We ran r²SCAN+U shifted to the HSE06 gap on Co₂Tl₂KF₇ [C2, No. 5] and found that its direct absorption onset at α = 1 μm⁻¹ is 4.53 eV, its calculated energy difference ΔE (absorption onset minus band gap) is 0.29 eV, its direct absorption onset at α = 10 μm⁻¹ is 5.13 eV, its direct contribution to the absorption coefficient at 589 nm is 0.00 per μm and its maximum theoretical PV efficiency for a 0.5-micrometer-thick absorber (direct absorption only) is 0.0 %.